DFT results

| compound | symmetry | case | functional | remark | result |
|---|---|---|---|---|---|
| third transition state for Si–N bond breaking in silicon nitride wet etching by aqueous OH⁻ (cluster model SiH(OH)₂-NHSiH₃) | - | 3 further explicit waters, etchant at 1 mol/L, associative path; at this point: Si-N breaks | ωB97M-V/SMD//B3LYP-D4 | - | Wiberg bond index of the Si–N bond to the leaving group 0.23; IAO-derived charge of the silicon center 1.64 e; leaving N atom charge (IAO) -0.98 e |
| amorphous In-Ga mixed oxide with a molar In-to-Ga ratio of 1:2 | - | In atom (neighbours O at 2.10, 2.16, 2.18, 2.21, 2.23 and 2.45 Å; nearest metal Ga at 3.18 Å; 4.3 Å from the defect) at an O vacancy (charge +1; the missing O was bonded to 1 In and 2 Ga; nearest metals Ga at 1.8 Å, Ga at 2.0 Å, In at 2.3 Å, In at 3.3 Å and Ga at 3.5 Å) | r2SCAN | not checked against measurements; a learned potential made the glass; it may ionize in a larger cell; this method's Ga and In couplings were 30 to 70% too small in two measured radicals; the isotropic part lacks core polarization; this form is never the stable one in HSE06 | isotropic hyperfine interaction with the indium-115 nucleus 145 MHz; ¹¹⁵In hyperfine interaction along the principal axis of weakest coupling 143 MHz; middle eigenvalue of the In-115 hyperfine matrix (ordered by magnitude) 143 MHz; largest-magnitude principal value of the ¹¹⁵In hyperfine tensor 149 MHz |
| a-InGaZnO₄ obtained at a quenching rate of 270 K ps⁻¹ | - | O atom (bonded to 2 In and 1 Ga; 2.98 Å from the defect) at an O vacancy holding two H (charge 0; as two H on metals; the missing O was bonded to 2 In, 1 Ga and 1 Zn; nearest metals Ga at 1.8 Å, In at 2.2 Å, In at 2.3 Å, Zn at 2.3 Å and In at 3.6 Å) | r2SCAN | such values missed their lab check; a learned potential made the glass | electric quadrupole coupling constant C_Q of the O-17 nucleus 5.12 MHz; quadrupolar asymmetry 0.74 |
| c-silicon | - | N–Sb defect pair (Nᵢ–Sb_Si), charge +2, atom: Si with 1 N at 1.75 Å, 2 Si at 2.32 Å and 1 Sb at 2.69 Å, 1.7 Å from the defect | HSE06 ΔSCF on r2SCAN geometries | such values missed their lab check; one k-point can split like atoms by about 0.3 eV; the frozen core may make Si's shifts 10 to 20% too large | Si 2p core-level shift (CLS) referenced to the ideal bulk crystal 1.75 eV |
| gaseous SiH2ClBr | - | name: bromochlorosilane | ωB97X-D3(BJ) | - | zero-point vibrational energy (ZPVE) 0.553 eV; lowest harmonic vibrational frequency 156 cm-1; highest harmonic vibrational frequency 2313 cm-1 |
| free-standing wz-GaN(0001) (bulk space group P6_3mc, thickness of 6 cation layers) | - | unpassivated | r2SCAN+rVV10 | not checked against measurements | polar displacement at the film centre normalised to bulk, projected on the bulk polarisation direction 90 %; magnitude of the cation off-centring relative to the anions, parallel to the surface, at the centre of the film 0.000 Å; out-of-plane cation displacement relative to the anions at the slab centre (towards the positive face) 0.574 Å |
| transformation of surface-bound Ti(NH₂)F into surface-bound Ti(HF)(NH) on the nitrogen/titanium-terminated (100) face of TiN | - | - | harmonic transition-state theory on RPBE//rev-vdW-DF2 | probably too high; only an estimate, as no saddle converged; a reactant or product has no intact minimum | 200 °C forward rate constant, log10(k/s⁻¹) -13.6; 300 °C forward rate constant, log10(k/s⁻¹) -8.5; 400 °C forward rate constant, log10(k/s⁻¹) -5.0 |
| indium nitride (InN) | P6₃mc | (101̄0) IDB*, spacing between periodic images d = 31 Å | TASK on r2SCAN geometries | not checked against measurements | computed band gap of the perfect crystal 0.597 eV |
| clean surface of Al₂O₃ in the amorphous phase | - | O atom (in OH; bonded to H, and to Al of the surface; accepting an H bond from O) of reacted H2O (split into OH (on Al) and H (on O)), θ = 0.90 nm⁻² | HSE06 ΔSCF on r2SCAN+rVV10 geometries | one small patch, and a learned potential made the glass; other products may be lower | O 1s binding energy (referenced to the vacuum level of the adsorbate-free surface, calibrated to one measured line) 537.84 eV; binding energy offset of the oxygen 1s photoemission peak from the substrate's own peak 1.02 eV |
| dissociation of adsorbed CO into adsorbed C and O atoms on Mo(110) with 7.1 preadsorbed CO per nm² | - | 1.12 nm² surface supercell | harmonic transition-state theory on RPBE//rev-vdW-DF2 | the layer rearranges into a higher form than its reference, and a lower one may exist; the barrier may be too high, as the path starts above the reactants' lowest state | log10 of the reverse reaction rate per site in s⁻¹ at unit coverages and 300 °C -8.6 |
| dissociative electron attachment to gas-phase Y(SH)₃ forming SH⁻ and Y(SH)₂ | - | - | CCSD(T)//ωB97X-D3(BJ) | not checked against measurements | thermochemical onset at 0 K 1.85 eV |
| ditantalum silicide (Ta₂Si) | I4/mcm | interstitial N atom (Nᵢ) | LAK + defect scattering theory | not checked against measurements; spin-orbit coupling would change it | Tr(Δρ0)/(3c) (c → 0) 30.9 μΩ cm per at.% |
| interstitial O in amorphous In-Ga-Zn-O with an In:Ga:Zn atomic ratio of 4:1:1 | - | where the defect of charge 0 is a peroxide species, first O coordinated to Zn at 2.04 Å and In at 2.20 and 2.46 Å, second to In at 2.10 and 2.35 Å | HSE06 (relaxed in HSE06) | a learned potential made the glass; not checked against measurements, and a related check on crystals missed; the RPA puts such levels lower in energy; one site in one model | transition level (0/2-) below Ec 0.78 eV |
| SiMe3Cl adsorbed on fluorinated monoclinic HfO2(001), with 7.6 bridging F per nm² | - | molecular adsorption, coverage 0.95 nm⁻² | RPA@PBEsol//r2SCAN+rVV10 | not checked against measurements; one of several forms of this termination; the surface is metastable, as it has a lower form; at best metastable, as a reacted form is lower in r2SCAN+rVV10 | ΔE_ads (negative means binding) -0.66 eV |
| amorphous In-Ga-Zn oxide (In:Ga:Zn = 2:2:1) | - | In atom (with a share of the trapped electrons; neighbours O at 2.17, 2.18, 2.20, 2.29 and 2.34 Å; nearest metal In at 2.83 Å; 4.95 Å from the defect) at interstitial H (charge -1; as a hydroxyl; nearest metals Ga at 2.4 Å, Zn at 2.4 Å, Ga at 2.6 Å, In at 2.8 Å and Zn at 2.9 Å) | r2SCAN ΔSCF | not checked against measurements; a learned potential made the glass; it may ionize in a larger cell; metals trap two of the electrons, and in HSE06 such forms are almost never as stable as charge +1; without the cell's charged background, about 0.2 eV higher per unit of positive charge | EB(In 3d) − ⟨EB(In 3d, defect-free film)⟩ -0.17 eV |
| polar orthorhombic (Pca21) ZrO2 with Ba on 3.12% of the cation sites and compensating vacancies on 1.56% of the O sites | - | clamped to the polar phase's (001) plane at -3% biaxial strain, in its own lowest orientation, one quasi-random Zr31BaO63 cell | PBEsol | not checked against measurements | computed energy gap (counting any defect levels) 3.69 eV |
| GeAsSe | Pnna | interstitial Si atom (Siᵢ) | r2SCAN+rVV10 | - | shortest Si–Se separation, defect charge +4 2.32 Å; shortest Si–As separation, defect charge +2 2.36 Å; shortest Si–As separation, defect charge +1 2.32 Å |
| free pair of neutral argon and tellurium atoms | - | ΔE = E_pair − ΣE_atom, lowest electronic state identified | scalar-relativistic LDA | not checked against measurements | interatomic potential energy U(r) at r = 2 Å 2.792 eV; interatomic potential energy U(r) at r = 2.2 Å 1.239 eV; interatomic potential energy U(r) at r = 2.4 Å 0.694 eV; interatomic potential energy U(r) at r = 2.6 Å 0.507 eV; interatomic potential energy U(r) at r = 2.8 Å 0.170 eV; interatomic potential energy U(r) at r = 3 Å 0.015 eV |
| amorphous In-Ga mixed oxide with a molar In-to-Ga ratio of 3:1 | - | In atom (bonded to 5 O and 1 H; to 6 O without the defect; 2.06 Å from the defect) at an O vacancy holding one H (charge +1; as H on metal; the missing O was bonded to 1 In and 2 Ga; nearest metals Ga at 1.8 Å, Ga at 2.2 Å, In at 2.3 Å, In at 3.2 Å and Ga at 3.2 Å) | HSE06 on r2SCAN geometries | such values missed their lab check, which had only other elements; a learned potential made the glass | C_Q (e²qQ/h) of ¹¹⁵In 205 MHz |
| reaction Ge(NH₂)₂(g) → Ge(NH₂)(g) + NH₂(g) | - | - | B2GP-PLYP-D3(BJ)//ωB97X-D3(BJ) | not checked against measurements | bond dissociation energy at 0 K 3.59 eV |
| the reaction SiBrCl* → SiBr* + Cl* on Si-terminated HfSi(210) (axes b < c < a) | - | - | rev-vdW-DF2 | this method missed its lab check | forward activation barrier from the adsorbed reactant 0.11 eV |
| single germanium vacancy near the boundary between SiO₂ and (001) Si₀.₇₅Ge₀.₂₅ pseudomorphically strained to silicon | - | 0.5 Å from interface 1 on the Si₀.₇₅Ge₀.₂₅ side, at a site with 1 Ge and 3 Si nearest neighbours | HSE06 | one site in one model; one charge is only metastable; includes a wider rearrangement of the stack; this method missed its lab check; includes rebonding | trap energy ET − Ev in Si₀.₇₅Ge₀.₂₅ band-edge reference, vertical transition -1 → 0 0.80 eV; Franck-Condon relaxation energy in charge state 0 after the vertical transition from -1 0.80 eV; mass-weighted displacement ΔQ between charge states 0 and -1 11.1 amu^½ Å |
| gaseous GeCl(OEt) | - | name: chloro(ethoxo)germanium | ωB97M-V without VV10//ωB97X-D3(BJ) | - | permanent electric dipole moment 1.25 D |
| Ge | Fd-3m | B on Ge's site at the coherent twin boundary on (111), charge 0, with its carrier, as in a heavily doped crystal | r2SCAN (VASP) | not checked against measurements | segregation energy at the site closest to the fault plane (negative = bound) 0.062 eV; segregation energy at the lowest-energy site near the fault (negative = bound) -0.001 eV |